{"compound": "B interstitial at the Al-terminated θ-CuAl2(001)–N-terminated WC-type TaN(0001) coincidence interphase boundary", "system": "optimal segregation site, A = 1.08 nm² per solute, coincidence lattice of 3:15 surface meshes, azimuthal rotation 15°, TaN strained by 0.1% and -3.7%", "method": "DFT-r2SCAN", "remark": "an idealized interface, with no sites tried inside the TaN", "distance from the B solute to the nearest Cu atom [Å]": 2.07, "distance from the B solute to the nearest Al atom [Å]": 2.24, "V_Voronoi of the B solute [Å³]": 10.5}